| formula | case | theory | remark | result |
|---|---|---|---|---|
| clean (100) surface of CaO | reaction Ca* + Al(CH3)3(g) → [1 Al in Ca's place, with 1 CH3 adsorbed]* + Ca(CH3)2(g) at a top Ca atom (originally bonded to 5 O), simulation cell with a 1.37 nm² cross-section parallel to the surface | RPBE//r2SCAN+rVV10 | not checked against measurements | reaction energy of the conversion 2.69 eV |
| glassy InGaZnO₄ | In atom (bonded to 5 O; to 6 O without the defect; 2.57 Å from the defect) at an O vacancy (charge 0; the missing O was bonded to 3 In and 1 Ga; nearest metals Ga at 1.8 Å, In at 2.0 Å, In at 2.3 Å, In at 2.6 Å and Ga at 3.6 Å) | r2SCAN meta-GGA | not checked against measurements; a learned potential made the glass; it may ionize in a larger cell; with the core hole its sign may differ | initial-state In 1s binding-energy shift (relative to its element's mean in the defect-free film) 0.40 eV; initial-state In 1s binding-energy shift (relative to the same atom without the defect) 0.04 eV |
| undercoordinated Si atom with three C neighbours near the interface of 4H-SiC/SiO₂ on the polar faces of the 4H-SiC | 0.8 Å into the 4H-SiC from interface 1, the Si face, (0001), of 4H-SiC against SiO2, total charge 0, reaction: Si-H → bare Si + H in a nearby bond | HISS + transition-state theory with a kT/h prefactor | one path at one site in one model; the bonds that change differ from those named; an end point may not be fully relaxed; the reactants have a lower arrangement; a lower spin state wasn't relaxed; the same calculation in HSE06 missed its lab check | log10 of the zero-point-corrected forward rate per second (at 125 °C) -39.3; log10 of the zero-point-corrected forward rate per second (at 400 °C) -17.8 |
| SiF2 adsorbed on Si(100)-(2×1), with one Cl on each dimer atom | coverage 0.85 per nm², reacted: SiF2Cl (with Cl from the surface, on Si) | HSE06-D3//r2SCAN+rVV10 | not checked against measurements; other products may be lower | reactive adsorption energy from the gas (negative if exothermic) -1.86 eV |